Formula  System  Theory  Lowest Wiberg bond order from Co to the ligand's ring N  Highest Wiberg bond order from Co to the ligand's ring N  Co–OH Wiberg bond index  Lowest Co–OH2 Wiberg bond index  max Wiberg BO for Co–aqua bonds
[Co(C3H4N2)2(OH)(H2O)2]+ in aqueous media  trigonal bipyramidal, quartet, ligand bound by 2 ring N, protonated at ring N ×2; ligand, in any protonation state: imidazole  ωB97M-V/SMD//B3LYP-D4 with no outer waters  0.24  0.25  0.38  0.09  0.13